Computed values

Co/Si-terminated CoSi2(110) with adsorbed SiClCH2CHCH2 by optB88-vdW//rev-vdW-DF2 (remark: the same calculation in rev-vdW-DF2 missed its lab check; the surface itself rearranges) => energy of formation from CH$_{4}$(g), SiH$_{4}$(g), HCl(g) and H$_{2}$(g) 0.30 eV
cyclo[CCHCHCHCH] adsorbed on Al/Cu-terminated θ-CuAl$_{2}$(101) by r2SCAN+rVV10//rev-vdW-DF2 (remark: the same calculation in rev-vdW-DF2 missed its lab check) => formation energy with CH$_{4}$(g) and H$_{2}$(g) as reference states 6.46 eV